clinoenstatite (MgSiO3) (P21/c), (010) surface, ending in half a plane of O over MgO, from the bulk band edges
functional: r2SCAN meta-GGA
ionization potential: 7.67 eV

Ba₄Hf₃TiO₁₂(1 0 0) slab (Amm2), terminated by BaO over HfO₂, BaO, HfO₂, BaO and HfO₂, from the bulk band edges
functional: HSE06 hybrid DFT
ionization potential: 4.58 eV

Na2S2O6·2H2O (Pnma), (011) surface, ending in O over O and Na, from the bulk band edges
functional: HSE06 hybrid DFT
ionization potential: 8.37 eV

CrBr₃(0001) slab (R3̄), terminated by 3 Br over 2 Cr, from the bulk band edges
functional: r²SCAN+U+rVV10
ionization potential: 7.05 eV

GdNbO₄(0 1 0) slab (C2/c), terminated by 2 O over Gd, from the bulk band edges
functional: r2SCAN meta-GGA
ionization potential: 7.56 eV

Ge₄SeS₃(1 0 3) slab (Pm), terminated by Ge over half a plane of S, GeSe (out of GeSeS) and Ge, from the bulk band edges
functional: HSE06 hybrid DFT
ionization potential: 4.85 eV

Ba₃Fe₂O₆(1 0 3) slab (I4/mmm), terminated by Ba over O, from the bulk band edges
functional: HSE06 hybrid DFT
ionization potential: 3.91 eV

orthorhombic LaGaO3 (Pnma), (011) surface, ending in half a plane of O over half a plane of Ga, half a plane of O and LaO, from the bulk band edges
functional: r2SCAN meta-GGA
ionization potential: 6.85 eV